Calculated properties

At the DFT (r2SCAN) level, a P atom occupying a N lattice site in wurtzite aluminum nitride (P63mc) (N↑ − N↓ equivalent to 1 μB at q = +1 and 0 μB at q = 0) (remark: from an extrapolated curve; such barriers missed their lab check, and real ones can be far lower) shows a classical barrier to hole trapping by the defect in charge state 0, from configuration-coordinate curves of 0.01 eV and a ΔE_b for h⁺ capture (Marcus), initial charge state 0 of 0.01 eV. At the DFT (r2SCAN) level, the Mg-vacancy pair (Mg_Ga–Vac_Ga) in beta-gallium oxide (C2/m) (at Ga sites with 4 O neighbors (average 1.84 Å) and 4 O neighbors (average 1.84 Å), spin moment 1 μB in the +1 charge state and 2 μB in the 0 charge state, with the 0 charge state in a metastable structure) (remark: the same atoms are lower as another defect; one charge is never the lowest (negative U); the pair isn't bound at some charges; the host also self-traps holes; from an extrapolated curve; such barriers missed their lab check, and real ones can be far lower) shows a classical barrier to hole trapping by the defect in charge state 0, from configuration-coordinate curves of 0.55 eV and a ΔE_b for h⁺ capture (Marcus), initial charge state 0 of 0.65 eV. At the hybrid DFT (HSE06) level, a La atom occupying a Zr lattice site in zirconium silicate (I41/amd) (N↑ − N↓ equivalent to 2 μB at q = +1 and 1 μB at q = 0) (remark: from an extrapolated curve; such barriers missed their lab check, and real ones can be far lower) shows a classical barrier to hole trapping by the defect in charge state 0, from configuration-coordinate curves of 0.14 eV and a ΔE_b for h⁺ capture (Marcus), initial charge state 0 of 0.18 eV. According to DFT (r2SCAN), La on Hf's site in HfZrO4 (Pc) (net spin 1 μB at charge 0 and 0 μB at charge -1) (remark: the same atoms are lower as another defect; such barriers missed their lab check, and real ones can be far lower) has a classical thermal barrier for electron capture from the 1D configuration-coordinate model, starting charge state 0 of 1.48 eV. According to hybrid DFT (HSE06), the Ge-H pair (Ge_Si–H_i) in 4H-silicon carbide (P63mc) (Si site with quasi-cubic stacking, spin magnetic moments of 0 μB in the +1 charge state and 1 μB in the 0 charge state, with the +1 state in a metastable atomic configuration) (remark: one charge is never the lowest (negative U); one vibration describes it poorly; such barriers missed their lab check, and real ones can be far lower) has a classical barrier to hole trapping by the defect in charge state 0, from configuration-coordinate curves of 0.03 eV. According to HISS, a B-vacancy complex (B_C–Vac_C) in diamond (carbon) (N↑ − N↓ equivalent to 2 μB at q = -1 and 1 μB at q = -2) (remark: the pair isn't bound at some charges; from an extrapolated curve; such barriers missed their lab check, and real ones can be far lower) has a classical thermal barrier for electron capture from the 1D configuration-coordinate model, starting charge state -1 of 1.50 eV. At the hybrid DFT (HSE06) level, the Al-Zr pair (Al_Si–Zr_Si) in α-quartz silica (P3221) (net spin moment: 2 μB for charge +1, 1 μB for charge 0, metastable defect configuration for charge 0) (remark: it has rearranged away from the named sites; the same atoms are lower as another defect; the carrier changes its orbital on the way; one vibration describes it poorly; from an extrapolated curve; such barriers missed their lab check, and real ones can be far lower) shows a classical barrier to hole trapping by the defect in charge state 0, from configuration-coordinate curves of 1.11 eV and a ΔE_b for h⁺ capture (Marcus), initial charge state 0 of 0.43 eV. At the hybrid DFT (HSE06) level, the Li-Si pair (Li_Zn–Si_Ga) in IGZO (P2/m) (cation-ordered cell, M = 1 μB at charge +1, M = 0 μB at charge 0) (remark: such barriers missed their lab check, and real ones can be far lower) shows a classical thermal barrier for electron capture from the 1D configuration-coordinate model, starting charge state +1 of 0.39 eV. At the HISS level, Ba on Hf's site next to a vacancy of O in monoclinic HfO2 (P21/c) (on the O site with 3 Hf neighbours at a mean 2.08 Å, net spin 1 μB at charge +1 and 0 μB at charge 0) (remark: one charge is never the lowest (negative U); the host also self-traps holes; such barriers missed their lab check, and real ones can be far lower) shows a classical barrier to hole trapping by the defect in charge state 0, from configuration-coordinate curves of 0.00 eV and a ΔE_b for h⁺ capture (Marcus), initial charge state 0 of 0.01 eV. At the DD-r2SCAN level, the Bi-C pair (Bi_Ge–C_Ge) in diamond-cubic germanium (N↑ − N↓ equivalent to 0 μB at q = +1 and 1 μB at q = 0) (remark: from an extrapolated curve; such barriers missed their lab check, and real ones can be far lower) shows a classical thermal barrier for electron capture from the 1D configuration-coordinate model, starting charge state +1 of 0.10 eV, an E_b (Marcus), electron capture, q = +1 of 0.01 eV, a classical barrier to hole trapping by the defect in charge state 0, from configuration-coordinate curves of 0.00 eV and a ΔE_b for h⁺ capture (Marcus), initial charge state 0 of 0.01 eV. At the DD-r2SCAN level, interstitial N in monoclinic ZrO2 (P21/c) (net spin 1 μB at charge +4 and 0 μB at charge +3, in a metastable form at charge +3) (remark: one charge is never the lowest (negative U); such barriers missed their lab check, and real ones can be far lower) shows a classical thermal barrier for electron capture from the 1D configuration-coordinate model, starting charge state +4 of 1.70 eV and an E_b (Marcus), electron capture, q = +4 of 1.30 eV. At the HISS level, H at an interstitial site in zinc-blende cadmium telluride (N↑ − N↓ equivalent to 1 μB at q = 0 and 0 μB at q = -1) (remark: one charge is never the lowest (negative U); one vibration describes it poorly; such barriers missed their lab check, and real ones can be far lower) shows a classical thermal barrier for electron capture from the 1D configuration-coordinate model, starting charge state 0 of 0.67 eV. According to DFT (r2SCAN), the As-N pair (As_N–N_i) in wurtzite gallium nitride (P63mc) (N↑ − N↓ equivalent to 1 μB at q = +2 and 0 μB at q = +1) (remark: it has rearranged away from the named sites; one charge is never the lowest (negative U); the pair isn't bound at some charges; such barriers missed their lab check, and real ones can be far lower) has a classical thermal barrier for electron capture from the 1D configuration-coordinate model, starting charge state +2 of 0.42 eV, an E_b (Marcus), electron capture, q = +2 of 0.54 eV, a classical barrier to hole trapping by the defect in charge state +1, from configuration-coordinate curves of 0.01 eV and a ΔE_b for h⁺ capture (Marcus), initial charge state +1 of 0.00 eV. At the DD-r2SCAN level, a Re atom occupying a Zn lattice site in B4 zinc oxide (N↑ − N↓ equivalent to 2 μB at q = +3 and 3 μB at q = +2) (remark: such barriers missed their lab check, and real ones can be far lower) shows a classical barrier to hole trapping by the defect in charge state +2, from configuration-coordinate curves of 0.21 eV. According to DD-r2SCAN, a N atom occupying an O lattice site in anatase (titanium dioxide) (net spin moment: 0 μB for charge +1, 1 μB for charge 0, metastable defect configuration for charge +1) (remark: one charge is never the lowest (negative U); a lower electronic state was found; such barriers missed their lab check, and real ones can be far lower) has a classical thermal barrier for electron capture from the 1D configuration-coordinate model, starting charge state +1 of 1.29 eV and an E_b (Marcus), electron capture, q = +1 of 1.63 eV. According to hybrid DFT (HSE06), a Hf atom occupying a Ga lattice site in cubic gallium phosphide (N↑ − N↓ equivalent to 1 μB at q = 0 and 2 μB at q = -1) (remark: such barriers missed their lab check, and real ones can be far lower) has a classical thermal barrier for electron capture from the 1D configuration-coordinate model, starting charge state 0 of 0.02 eV and an E_b (Marcus), electron capture, q = 0 of 0.02 eV.